With binary-encounter-Bethe (BEB) theory on Hartree-Fock orbitals with an ωB97M-V threshold, we obtain for gaseous MoO2Cl(NEtMe) (name: chloro(ethylmethylamido)dioxomolybdenum) (remark: not checked against measurements; Hartree-Fock's electronic state may differ from DFT's) an electron-impact TICS at 70 eV of 18.1 Å², an electron-impact TICS at 100 eV of 18.2 Å², an electron-impact TICS at 200 eV of 15.0 Å², an electron-impact TICS at 500 eV of 9.09 Å² and an electron-impact TICS at 1000 eV of 5.58 Å².

Calculations on polar orthorhombic (Pca21) ZrO₂ with La on 6.25% of the cation sites and Mo on 3.12% of the cation sites (fully relaxed Zr₂₉La₂MoO₆₄ supercell, one special quasi-random structure) with PBEsol (remark: not checked against measurements) yield a theoretical bandgap (counting any defect levels) of 1.98 eV.

With r2SCAN, we obtain for a suspended 0.92 nm diameter [101̄0]-oriented nanowire of MoP (space group P6̄m2, No. 187) (26 atoms per unit cell, composition Mo₁₃P₁₃) (remark: not checked against measurements; magnetic here, unlike the bulk, perhaps spuriously) a per-atom excess energy E_exc vs. bulk (0 K) of 1.025 eV/atom and an energy relative to bulk, normalised to the nominal surface area (T = 0 K) of 2.63 J/m².

Calculations on the gas-phase dissociation BBr3(py) → BBr2(py) + Br (py: pyridine) with PBE0-D3(BJ)//ωB97X-D3(BJ) (remark: not checked against measurements) yield a dissociation energy at 0 K of 2.91 eV.

With r2SCAN, we obtain for an O atom (bonded to 2 In, 1 Ga and 1 Zn; 3.87 Å from the defect) at interstitial H (charge -1; as H on metal; nearest metals Ga at 1.6 Å, Ga at 2.1 Å, Zn at 2.9 Å, Ga at 3.2 Å and Ga at 3.2 Å) in In-Ga-Zn oxide (amorphous, 2:1:2 metal atomic ratio) (remark: such values missed their lab check; a learned potential made the glass; usually not the lowest form at this charge; the sign means little, as η is near 1) a ¹⁷O NMR quadrupolar coupling parameter C_Q of 2.90 MHz and an asymmetry ηQ of the quadrupole coupling tensor of 0.90.

Calculations on a native P interstitial in zinc-blende GaP (space group F4̄3m, No. 216) (minimum-energy configuration at every charge state) with HSE06 (remark: a charge isn't stable at this strain; not checked against measurements) yield an E_f(ε) − E_f(0) for charge state q = 0, biaxial strain ε = -2% in the (001) plane, most favorable orientation of 231 meV.

Calculations on a Zn atom (bonded to 4 O; 3.32 Å from the defect) at an O vacancy holding one H (charge -1; as H on metal; the missing O was bonded to 1 In and 3 Zn; nearest metals Zn at 1.6 Å, Zn at 1.8 Å, In at 2.0 Å, Zn at 2.2 Å and Zn at 3.1 Å) in In-Ga-Zn oxide (amorphous, 5:1:6 metal atomic ratio) with r2SCAN (remark: not checked against measurements; a learned potential made the glass; it may ionize in a larger cell; metals trap two of the electrons, and in HSE06 such forms are almost never as stable as charge +1; without the cell's charged background, about 0.2 eV higher per unit of positive charge; with the core hole its sign may differ) yield an initial-state Zn 1s core-level binding energy shift relative to the Zn average in the defect-free film of -0.13 eV and an initial-state chemical shift of the Zn 1s XPS binding energy from the same atom's defect-free value of 0.05 eV.

With r²SCAN + T-matrix and Boltzmann transport, we obtain for a Sb dopant on a Ga site in GaInZnO₄ (space group R3m, No. 160) (ordered approximant, 1e20 defects/cc, each with charge +2, excl. free-carrier scattering, directional avg.) (remark: this method missed its lab check on dopants that give free carriers; the defect's scattering is probably a little low; the real, disordered material conducts heat much less well) a lattice thermal conductivity κL at 300 K for a boundary mean free path of 20 nm of 5.09 W/(m K), a lattice thermal conductivity κL at 300 K for a boundary mean free path of 100 nm of 8.89 W/(m K) and a lattice thermal conductivity κL at 300 K for a boundary mean free path of 1000 nm of 15.2 W/(m K).